Within transition-state theory on rev-vdW-DF2//r2SCAN+rVV10, the reaction [C6H5O3P]H* + HfCl4 → [C6H5O3P]HfCl3* + HCl at a full inhibitor layer of phenylphosphonic acid (bound by PhPO3H2 + OH* → PC6H5O3* + H* + H2O; 3.3 per nm²), less one molecule per cell, on amorphous HfO2 surface bearing 6.7 OH groups per nm² (lateral cell area 1.19 nm², under 10 Pa of gas) (remark: not checked against measurements; one patch of a glass that a learned potential made; with estimated vibrations) is found to have an Arrhenius parameter Ea for the rate constant from the adsorbed state at 250 °C of 0.64 eV, a common logarithm of the forward reaction rate coefficient (per second, from the adsorbed state) at 250 °C of 6.9, a lg(k_rev/s⁻¹), T = 250 °C of 10.6 and a base-10 logarithm of the reactive sticking coefficient, 250 °C of 0.0.